DFT results

Crystal	System	Functional	Remark	Result
otherwise hydrogen-covered silicon (001)-(2×1) surface	reaction Si2H6(g) → SiH3* + SiH3* (dissociative adsorption; SiH3 goes to the Si atom and SiH3 to the Ge atom) at the two atoms of one dimer (bare Si and bare Ge), 2.36 nm² surface cell	transition-state theory on ωB97M-V//r2SCAN+rVV10 with a CCSD(T) cluster correction	r2SCAN+rVV10 missed its lab check on barriers	log rate (base 10, s⁻¹ per free site) with the gas at 1 Torr as the initial state, at 400 °C -0.3; log rate (base 10, s⁻¹ per free site) with the gas at 1 Torr as the initial state, at 600 °C 0.2; log rate (base 10, s⁻¹ per free site) with the gas at 1 Torr as the initial state, at 800 °C 0.5; log rate (base 10, s⁻¹ per free site) with the gas at 1 Torr as the initial state, at 1000 °C 0.8; log10(k/s⁻¹) from the adsorbed state at 400 °C 6.5; log10(k/s⁻¹) from the adsorbed state at 600 °C 7.8
180° ferroelectric domain wall parallel to (100) in the polar orthorhombic (Pca2_1) phase of Hf0.5Zr0.5O2	with the tetragonal pattern reversed and the polar layers in register, cations ordered in planes that alternate along c, at -2% biaxial strain across the polar axis	r2SCAN+rVV10	-	d_mean(Hf) inside a domain 2.126 Å; d_mean(Zr) inside a domain 2.142 Å; mean bond length of Hf at the wall 2.136 Å; mean bond length of Zr at the wall 2.153 Å; mean bond length lav of Hf at the top of the barrier to domain-wall motion 2.116 Å; mean bond length lav of Zr at the top of the barrier to domain-wall motion 2.154 Å